With r²SCAN, harmonic, we obtain for Hf5Si3 (space group P63/mcm) a minimum optical phonon frequency at q = 0 (r2SCAN, imaginary given as negative) of 79 cm-1, a highest optical phonon frequency at the Gamma point calculated with r2SCAN without LO/TO splitting of 376 cm-1, a lowest wavenumber of the cell-doubling phonons calculated with r2SCAN (negative if imaginary) of 57 cm-1, a largest imaginary phonon frequency (r2SCAN, given as negative, 0 if none) of 0 cm-1, a r²SCAN maximum phonon frequency ω_max of 378 cm-1 and an average phonon frequency (r2SCAN) of 194 cm-1.